Computed values

With r2SCAN+rVV10, we obtain for monoclinic C$_{2}$H$_{4}$BrN$_{3}$ (P2$_{1}$/c, no. 14) a Br-site V$_{zz}$ of 5.65 ×10²¹ V/m², a η of the EFG at Br of 0.68, an abs(C$_{Q}$) for Br of 42.1 MHz and a Br NQR frequency ν$_{NQR}$ (highest line) of 22.6 MHz.
Calculations on the 121Sb Mössbauer spectrum of Pd3Sn2Sb (Cmcm) with r²SCAN yield a δ$_{IS}$ (Sb, rel. to InSb) of 0.11 mm/s, a Sb quadrupole coupling constant of -1.21 mm/s, a Sb-site V$_{zz}$ of 2.76 ×10²¹ V/m² and a η of the EFG at Sb of 0.29.
Calculations on triclinic AlGaSeTe$_{3}$Zn (P1, no. 1) with r2SCAN+rVV10 yield a calculated minimum vertical band gap in the presence of SOC of 1.85 eV.
Calculations on rhombohedral gold scandium oxide AuScO$_{2}$ (R$\bar{3}$m, no. 166) with r²SCAN yield a 5d-projected electron count per Au site in the occupied bands of 9.5, a centre of gravity of the occupied Au 5d states with respect to the top of the valence band of -2.87 eV, a 3d-projected electron count per Sc site in the occupied bands of 1.2, a centre of gravity of the occupied Sc 3d states with respect to the top of the valence band of -4.44 eV, a 2p-projected electron count per O site in the occupied bands of 5.0 and a centre of gravity of the occupied O 2p states with respect to the top of the valence band of -4.26 eV.
Calculations on RbK2Br3 (Immm) with r2SCAN+rVV10 yield a Rb-site V$_{zz}$ of 1.01 ×10²¹ V/m², a η of the EFG at Rb of 0.68, an abs(C$_{Q}$) for Rb of 3.26 MHz, a Rb NQR frequency ν$_{NQR}$ (highest line) of 1.75 MHz, a K-site V$_{zz}$ of 0.26 ×10²¹ V/m² and a η of the EFG at K of 0.78.
Calculations on MnFeCo2 (P4/mmm) with r²SCAN yield an absorption cross section per particle volume (C$_{abs}$/V) for a small sphere immersed in water, 400 to 700 nm of 11 μm²/μm³ and an absorption cross section per particle volume (C$_{abs}$/V) for a small sphere immersed in water, 700 to 1350 nm of 4.9 μm²/μm³.
Calculations on Ca2Pt4Zn5 (Fmmm) with r²SCAN yield a mean Ca Bader volume of 14.0 Å^3, a mean Pt Bader volume of 24.7 Å^3 and a mean Zn Bader volume of 15.0 Å^3.
With r²SCAN, we obtain for tetragonal lanthanum scandium ruthenium germanide LaScRuGe$_{2}$ (I$\bar{4}$m2, no. 119) a free-carrier plasma energy without interband screening of 3.27 eV, a minimum unscreened plasma energy over polarizations of 2.48 eV, a lowest volume plasmon energy E$_{p}$ of 15.33 eV, a solar absorptance α$_{s}$ (opaque) of 50 %, a visible light transmittance of a 10 nm film of 24 % and a spectral width of the indefinite-permittivity range of 0.00 eV.
Calculations on Sr2La4As3N2 (I4/mmm) with r2SCAN+rVV10 yield an ε$_{1}$ at 633 nm of 9.3 and an imaginary part of the dielectric constant at a wavelength of 633 nm of 5.8.
With r²SCAN, we obtain for tetragonal intermetallic TiPt$_{7}$ (I4/mmm, no. 139) a Ti-site V$_{zz}$ of -1.10 ×10²¹ V/m², a η of the EFG at Ti of 0.00, an abs(C$_{Q}$) for Ti of 6.57 MHz and a Ti NQR frequency ν$_{NQR}$ (highest line) of 1.41 MHz.
With r²SCAN, we obtain for MnAu6Zn12 (R-3) a worst-axis resistivity scaling figure of merit ρ$_{0}$ × λ of 17.1 ×10⁻¹⁶ Ω m² and a current spin polarisation P of 22 %.
Calculations on orthorhombic intermetallic AgInBi (Immm, no. 71) with r2SCAN+rVV10 yield a ΔH$_{f}$ of 0.06 eV per atom.
With r²SCAN, we obtain for BaAgCuS2 (Cmme) a hole effective mass along the b axis of 0.58 m₀, a hole effective mass along [100] of 0.63 m₀ and a c-axis hole mass m$_{h}$,c of 1.6 m₀.
Calculations on YAgUS4 (Imma) with r2SCAN+rVV10 yield a 3p-projected electron count per S site in the occupied bands of 4.6 and an occupied S 3p band center relative to the Fermi level of -3.59 eV.
With r²SCAN, we obtain for tetragonal intermetallic Nb$_{5}$MoMn$_{4}$ (P4/mmm, no. 123) a CIELAB lightness of 84, a CIELAB a* of 0.00, a b* coordinate in CIELAB colour space of 1 and a chroma (C*$_{ab}$) of 1.
With r²SCAN, we obtain for PdPtIn (P21/m) a volume of 16.6 Å3/atom.
With r²SCAN, we obtain for orthorhombic intermetallic LaMgCu (Pmma, no. 51) a density of states at the Fermi level of 0.90 per eV per atom.
Calculations on trigonal intermetallic Mn$_{2}$Ni$_{4}$Zn$_{3}$ (P$\bar{3}$m1, no. 164) with r²SCAN yield a net magnetic moment μ of 1.03 μ_B/atom.
Calculations on tetragonal intermetallic Rh$_{5}$Ir$_{4}$Cu (P4/mmm, no. 123) with r²SCAN yield a worst-axis resistivity scaling figure of merit ρ$_{0}$ × λ of 9.48 ×10⁻¹⁶ Ω m².
With r²SCAN, we obtain for tetragonal yttrium hafnium nitride Y$_{2}$HfN$_{3}$ (I4/mmm, no. 139) a free-carrier plasma energy without interband screening of 5.38 eV, a minimum unscreened plasma energy over polarizations of 5.19 eV, a lowest volume plasmon energy E$_{p}$ of 2.02 eV, a photon-energy span of the clear window above the plasmon of 0.62 eV, a quasi-static Q$_{LSPR}$ (−ε$_{1}$/ε$_{2}$) at 633 nm of 0.78 and a solar absorptance α$_{s}$ (opaque) of 43 %.
With r²SCAN, we obtain for the 121Sb Mössbauer parameters of orthorhombic AuPSb$_{2}$ (Pmm2, no. 25) a mean IS (vs. InSb) of -2.50 mm/s.
Calculations on K3TaTe3S (R3m) with r2SCAN+rVV10 yield a first-neighbor distance r(Ta–S) of 2.23 angstrom, a first-neighbor distance r(Ta–Te) of 2.64 angstrom and a first-neighbor distance r(K–S) of 3.12 angstrom.
Calculations on hexagonal iron tungsten nitride FeWN$_{2}$ (P6$_{3}$/mmc, no. 194) with r²SCAN yield a calculated density of 11.3 g/cm^3.
Calculations on the 121Sb Mössbauer parameters of orthorhombic ordered Sb$_{2}$Se$_{1.5}$S$_{1.5}$ (Pmc2$_{1}$, no. 26) with r2SCAN+rVV10 yield a mean IS (vs. InSb) of -6.13 mm/s.
With r2SCAN+rVV10, we obtain for BaIn2Te4 (I422) a second-order elastic constant C$_{11}$ of 38.2 GPa, a second-order elastic constant C$_{12}$ of 15.9 GPa, a second-order elastic constant C$_{13}$ of 15.1 GPa, a second-order elastic constant C$_{33}$ of 61.5 GPa, a second-order elastic constant C$_{44}$ of 16.9 GPa and a second-order elastic constant C$_{66}$ of 15.0 GPa.
Calculations on orthorhombic barium dysprosium cobalt oxide BaDy$_{2}$CoO$_{5}$ (Pnma, no. 62) with r2SCAN+U yield a first-neighbor distance r(Co–O) of 2.00 angstrom, a first-neighbor distance r(Dy–O) of 2.30 angstrom and a first-neighbor distance r(Ba–O) of 2.70 angstrom.
Calculations on monoclinic intermetallic Y$_{4}$RuRh (C2/c, no. 15) with r²SCAN yield a ΔH$_{f}$ of -0.49 eV per atom.
Calculations on monoclinic intermetallic Ag$_{4}$Zn$_{2}$Al$_{5}$ (C2/m, no. 12) with r²SCAN yield an interband contribution to ε$_{2}$ at 0.5 eV of 58, an interband contribution to ε$_{2}$ at 0.75 eV of 54, an interband contribution to ε$_{2}$ at 1 eV of 47, an interband contribution to ε$_{2}$ at 1.25 eV of 44, an interband contribution to ε$_{2}$ at 1.5 eV of 44 and an interband contribution to ε$_{2}$ at 2 eV of 36.
Calculations on monoclinic palladium selenide Pd$_{5}$Se$_{4}$ (P2$_{1}$/c, no. 14) with r²SCAN yield a first-neighbor distance r(Pd–Se) of 2.43 angstrom.
With r²SCAN, we obtain for orthorhombic intermetallic Pd$_{14}$CuSn (Amm2, no. 38) a N_4d(E$_{F}$) of Pd in states/(eV·Pd atom) of 1.20, a N_3d(E$_{F}$) of Cu in states/(eV·Cu atom) of 0.15, a N_5s(E$_{F}$) of Sn in states/(eV·Sn atom) of 0.11 and a N_5p(E$_{F}$) of Sn in states/(eV·Sn atom) of 0.26.
With r2SCAN+rVV10 shifted to the HSE06 gap, we obtain for triclinic C$_{25}$H$_{20}$N$_{2}$O$_{8}$ (P1, no. 1) a refractive index at 589 nm for light polarized at 7° to a of 1.59, a refractive index for 589 nm light polarised at an angle of 31° to the b-axis of 1.91 and a refractive index n for 589 nm light polarised at 22° to the c axis of 2.01.
With r²SCAN, we obtain for tetragonal BrCuLaO$_{7}$Ta$_{2}$ (P4/mmm, no. 123) a first-neighbor distance r(Ta–O) of 1.78 angstrom, a first-neighbor distance r(Cu–O) of 1.83 angstrom, a first-neighbor distance r(La–O) of 2.66 angstrom and a first-neighbor distance r(Cu–Br) of 2.75 angstrom.